{"compound": "polycrystalline Au (fcc) line with a 1 nm nonconducting liner", "system": "trench depth = 2 × width, 295 K, diffuse wall scattering, grains as long as the line is wide", "method": "r²SCAN + a Boltzmann-Landauer line model", "remark": "not checked against measurements; some of the line model's inputs missed their lab checks; the comparison may favor copper; the functionals differ widely on the bulk resistivity; the grain boundaries' resistance may not be converged; the grain boundaries' resistance may depend on the cell", "ratio of its resistance to that of a Cu line with a 2 nm liner (10 nm wide trench)": 0.794, "ratio of its resistance to that of a Cu line with a 2 nm liner (20 nm wide trench)": 1.14, "ratio of its resistance to that of a Cu line with a 2 nm liner (50 nm wide trench)": 1.41}